sulvanite Cu3NbS4 [No. 215] | HSE06 | calculated lowest direct bandgap: 3.11 eV | calculated band gap with SOC: 2.60 eV
Mg3O7Zr2 [No. 63] | MPB, on r²SCAN with the gap of HSE06 | shortest wavelength with anomalous dispersion in a waveguide: 635 nm